r2SCAN with HSE06 band edges gives the S_O defect in NaCl-type baria a (2+/0) transition level above the valence band of 0.40 eV and a (2+/0) transition level below the conduction band of 2.93 eV.
r²SCAN gives the (100) surface of VWMo2 [Fm-3m] (ending in VW over 2 Mo) a WF of 3.90 eV.
r2SCAN with HSE06 band edges predicts that Pr vacancy in Pr2O2Te [I4/mmm] (remark: further charges may be stable; 4f levels left out) has a (2-/3-) triple acceptor level above the valence band of 0.57 eV and a (2-/3-) triple acceptor level below the conduction band of 1.79 eV.
r2SCAN+rVV10 with HSE06 band edges predicts that the N_Se defect in InSe₃ [P1] (at (0.98, 0.73, 0.35), Wyckoff 1a) has a (+/0) donor level above the valence band of 0.40 eV, a (+/0) donor level below the conduction band of 1.00 eV, a (0/-) acceptor level above the valence band of 0.68 eV and a (0/-) acceptor level below the conduction band of 0.72 eV.